At the DFT (r2SCAN) level, trigonal BiSb4Te7 (P-3m1) shows a current spin polarisation (positive for majority spin) of 0.00 %, an ωp,min over all directions of 2.38 eV, a plasma frequency maximized over polarization directions of 3.56 eV, a ρλ of 27.9 10⁻¹⁶ Ω m², a resistivity–mean free path product along the most favorable axis of 23.8 10⁻¹⁶ Ω m² and a resistivity times electron mean free path along the axis where the product is largest of 43.0 10⁻¹⁶ Ω m².

At the DFT (r2SCAN) level, monoclinic W3Al2Si4 (C2) shows an atomic volume of 13.9 Å^3/atom.

According to r2SCAN+U, triclinic SrMgFe(PO4)2 (P-1) has a bulk modulus K of 89 GPa.

According to DFT (r2SCAN), hexagonal La2O3 (P-3m1) has a r2SCAN Boltzmann-transport lattice thermal conductivity κl along the best-conducting direction at 300 K of 4.07 W/mK.

At the r2SCAN, intrinsic part, bands filled at 300 K level, hexagonal TaNiOs (P6_3/mmc) shows a r2SCAN spin Hall conductivity with spin polarization parallel to the spin current of 109 ħ/e S/cm and a σSH (r2SCAN) of 40 ħ/e S/cm.

At the DFT (r2SCAN) level, C36 MgNi2 (P63/mmc) shows a bandwidth of hyperbolic dispersion of 0.00 eV, a chroma √(a*² + b*²) of 6, a CIE 1976 lightness (L*) of 83.4, an a* of 0.00, a yellowness (b*) of 6 and a smallest principal plasma frequency ħω_p of 2.29 eV.

At the the Boltzmann equation for a metal (on r2SCAN's electron-phonon coupling, with PBEsol's spin-orbit correction) level, tetragonal Hf4RhHg (P4/mmm) shows an electron mean free path λ at 300 K (r2SCAN, with any SOC correction) of 5.0 nm, an intrinsic (phonon-limited) resistivity ρ at 300 K of 33.53 μΩ cm, a r2SCAN square-wire resistivity ρ (w = 8 nm, T = 300 K, any SOC correction included) of 35.7 μΩ cm, an electron Drude lifetime τD at T = 300 K from r2SCAN, with spin–orbit correction if any of 10.6 fs, a r2SCAN electrical resistivity anisotropy ratio (max/min, including any SOC correction) of 2.94 and a lowest principal value of ρe-ph at 300 K from r2SCAN with any correction for spin-orbit interaction of 26.15 μΩ cm.

According to Ziman's formula (on r2SCAN's electron-phonon coupling, with PBEsol's spin-orbit correction), Zr2WSi2 (P4/mbm) has a phonon-limited TCR at 300 K (r2SCAN, including any SOC correction) of 0.379 % per K.